Computed values

Within r²SCAN, the vanadium niobium oxide VNbO<sub>4</sub> (P2<sub>1</sub>) is found to have a mean electron mass of 2.34 electron masses.
SiC (silicon carbide) (P3m1) (under 1.5 GPa) was studied in GGA-PBE, where its mean electron mass equals 0.35 electron masses. In the lab, SiC (α, wurtzite, P63mc) at ambient pressure shows an electron mass of 0.6 m_e.
Rb<sub>2</sub>AgSbCl<sub>6</sub> (Fm-3m) was studied in optB88-vdW, where its mean electron mass equals 0.36 electron masses.
GaBS<sub>2</sub> (P-6m2) was studied in DFT-LDA, where its mean electron mass equals 0.46 electron masses.
A free-standing 2D crystal of GeP (germanium phosphide) (biaxial in-plane strain ε = -1%) was studied in r²SCAN, where its mean electron mass equals 0.27 electron masses.
Mo<sub>2</sub>Se<sub>3</sub>Te (P3m1) (+1.5% isotropic strain within the (0001) plane) was studied in r²SCAN, where its mean electron mass equals 0.71 electron masses.
LaLuAl2O6 (I-42m) (-1.2% biaxial strain in the (100) plane) was studied in GGA-PBEsol, where its mean electron mass equals 0.70 electron masses.
AgP2 (P21/c) (-2% biaxial strain in the (001) plane) was studied in GGA-PBEsol (remark: doubtful), where its mean electron mass equals 0.44 electron masses.